First-principles data

Q: What does MS1 give for tetragonal TiIr2Ga [I4/mmm, #139] (-1% uniaxial strain along [001])?
A: The density of states N(E) averaged over approximately EF ± 0.2 eV is 0.238 states/eV per atom and the ⟨vF⟩ is 7.463 10⁵ m/s.